Calculated properties

Task: estimate the DFT (PBE) result for a V_As⁰ center (site 2 of 7) in triclinic In2Ga5As7 [P1] (28-atom cell, from the pure elements) (remark: doubtful).
Answer: formation enthalpy 2.7 eV

Task: estimate the DFT (PBEsol) result for hexagonal Sc2In(10-10) [P63/mmc] (4.3 Å film).
Answer: surface formation energy 1.5 J m-2

Task: estimate the PET-MAD-S 1.6 (machine-learned potential) result for a V_Zr⁰ center in orthorhombic ZrTiN [Cmmm] (24-atom cell, from the pure elements).
Answer: formation enthalpy 3.9 eV

Q: What does MACE-MPA-0 (machine-learned potential) give for titanium(IV) oxide-II(010) [Pbcn] (11.2 Å film)?
A: The surface formation energy is 0.8 J m-2.
In experiments on TiO2 (rutile, P42/mnm), the mean surface energy is 2.2 J/m² (calorimetry).

Q: What does DFT (r2SCAN) give for the (100) surface of Ru3Ga [I4/mmm] (5.6 Å film)?
A: The density of states N(E) averaged over approximately E_F ± 0.2 eV is 1.458 states/eV per atom.

Task: estimate the DFT (PBEsol) result for the (110) surface of TiWRh2 [P4/mmm] (7.9 Å film).
Answer: surface formation energy 2.8 J m-2

Q: What does DFT (r2SCAN) give for rhombohedral Al2PAs [R3m]?
A: The conduction-band effective mass is 0.32 m_0.

Task: estimate the DFT-LDA result for As2Si3O9 [P63/m].
Answer: harmonic mean of the directional hole effective masses 3.145 m_0

Q: What does DFT (r2SCAN) give for tetragonal Pt2CuAl6 [I4/mmm]?
A: The lowest ω_opt(Γ) (< 0 if imaginary) is 91.22 cm-1.

Task: estimate the HSE06@PBE result for C substituting for N (site 1 of 2) in beta-Si3N4 [P63/m] (1 in 16).
Answer: calculated width of the largest electronic gap close to E_F 3.193 eV, calculated energy of the lowest unoccupied state relative to the highest occupied state 1.893 eV, total magnetization of the cell 1 μ_B and largest atomic spin magnetic moment 0.225 μ_B
When undoped Si3N4 (amorphous) is measured, the band gap is 5.0 eV (approximate value).

Q: What does WC give for cubic CrCo2Al [Fm-3m]?
A: The density of states N(E) averaged over approximately E_F ± 0.2 eV is 0.956 states/eV per atom, the ⟨v_F⟩ is 1.279 10⁵ m/s, the spin polarisation in the vicinity of the Fermi level is 99.24 % and the largest atomic spin magnetic moment is 1.493 μ_B.

Q: What does DFT (PBE) give for monoclinic Ge2BiSbTe5(010) [Cm] (6.1 Å film) (remark: doubtful)?
A: The calculated bandgap is 0.7 eV.

Task: estimate the DFT (r2SCAN) result for MoSi4C5 [R3m] (remark: doubtful: it includes the strain energy of another functional's geometry).
Answer: formation energy from the elements -0.1 eV per atom

Task: estimate the RPBE result for Cd3ZnTe3Se [R3m].
Answer: calculated bandgap 0.7 eV

Q: What does r2SCAN+rVV10 give for an ultrathin sheet of poitevinite (H2CuSO5) (2 layers)?
A: The largest atomic spin magnetic moment is 0.686 μ_B.

Q: What does vdW-DF-cx give for a V_N⁰ center (next to 2 Ge and 1 Si) in rhombohedral Ge3Si3N8 [R3] (28-atom cell) (remark: doubtful: the moment doesn't fit the electron count, so bands are partly filled on this k-mesh)?
A: The total magnetization of the cell is 0.824 μ_B and the largest atomic spin magnetic moment is 0.151 μ_B.

Task: estimate the DFT (PBE) result for the (110) surface of β-ZrSi [Cmcm] (14.0 Å film).
Answer: calculated bandgap 0.0 eV
Experimentally, bulk ZrSi (phase not stated) has a band gap of 0 eV (metallic, no gap).

Task: estimate the PET-MAD-S 1.6 (machine-learned potential) result for orthorhombic Ti2HfCN2 [Imm2].
Answer: formation energy from the elements -1.7 eV per atom

Task: estimate the rVV10 result for a Sb_Ge center in monoclinic HfTiGeSi3 [C2] (16.7% Sb).
Answer: density of states N(E) averaged over approximately E_F ± 0.4 eV 0.332 states/eV per atom

Q: What does DFT (PBEsol) give for orthorhombic Ta3Mo2 [Fmmm]?
A: The volume is 17 Å3/atom.

Task: estimate the DFT (PBE) result for an Au_Sb⁰ center in pyrite-type gold diantimonide (24-atom cell).
Answer: density of states N(E) averaged over approximately E_F ± 0.4 eV 0.451 states/eV per atom

Task: estimate the rVV10 result for ScSn2SbSe5 [P3m1].
Answer: bulk elastic modulus 43 GPa

Task: estimate the DFT (PBEsol) result for zinc-blende gallium mononitride(110) [F-43m] (9.5 Å film).
Answer: surface formation energy 1.9 J m-2

Task: estimate the PET-OMat-S (machine-learned potential) result for monoclinic NaLi3ScNbN4 [Pm].
Answer: ω_max(Γ) of the simulation cell 641.0 cm-1